Calculated properties

Crystal & Symmetry & Theory & Remark & Net magnetic moment [μB/atom] \\
\hline
Li5InAs2Te & I-4m2 & r2SCANh & - & 0.00 \\
Ir2In2Sn & P63/mmc & DFT (r2SCAN) & - & 0.00 \\
monoclinic ordered Li4Ba1.5Ca1.5Si2N6 & #3 & r2SCAN+rVV10 & - & 0.00 \\
triclinic Ga23ReB8N32 & #1 & hybrid DFT (HSE06) & the magnetic order is undecided & 0.03 \\
orthorhombic PtTi9O20 & #18 & DFT (r2SCAN) & - & 0.00 \\
orthorhombic BiZr4Te3 & #59 & r2SCAN+rVV10 & - & 0.00 \\
orthorhombic Mg18Ti6O23 & #47 & DFT (r2SCAN) & - & 0.00 \\
tetragonal HfCo4Si2 & #136 & DFT (r2SCAN) & - & 0.78 \\